## zinc-blende HgSe (F-43m), (110) surface, 11.1 Å film
PBE+D3(BJ) results
ionization potential: 5.27 eV
measured: HgSe (F-43m): ionisation energy = 5.8 eV (photoelectric threshold)

## lonsdaleite silicon, (10-10)-oriented surface, 10.0-Å-thick slab passivated with hydrogen
GGA-PBE results
distance between the film's outermost nuclei other than H: 7.717 Å
shortest distance between two atoms other than H: 2.354 Å

## Hg2Zn2Se2TeS (R3m, no. 160)
Stillinger-Weber (force field) results
volume: 25.9 Å³ per atom

## ZnBi2Se4, As substituting for Se (next to 3 Zn) in a sheet, 25% As
HSE results
remark: doubtful: the moment doesn't fit the electron count, so bands are partly filled on this k-mesh
calculated widest gap near the Fermi level: 0.668 eV
calculated gap between filled and empty levels: 0.000 eV
net spin moment of the cell: 0.874 μB
largest spin moment on one atom: 0.301 μB

## Al2AsI (Cm)
rVV10 results
density: 3.621 g/cm³
mean distance to the nearest neighbour: 2.571 Å
lattice constant a: 16.41 Å
lattice constant b: 4.120 Å
lattice constant c: 10.88 Å
β of the conventional cell: 107.0 °

## NiTeSe (P3m1, no. 156), neutral selenium vacancy, 27-site supercell, all Δμ = 0 relative to the elemental phases
optB88-vdW results
remark: doubtful: it includes the strain energy of another functional's geometry
defect formation energy: 1.55 eV

## Sn2S3Se (Imm2), (110) surface, 5.2 Å film
GGA-PBEsol results
mean distance to the nearest neighbour: 2.496 Å
distance between the film's outermost nuclei: 3.070 Å
shortest distance between two atoms: 2.465 Å

## TiVSi4 (Amm2, no. 38)
GGA-PBE results
lattice constant a: 3.569 Å
lattice constant b: 3.482 Å
lattice constant c: 13.25 Å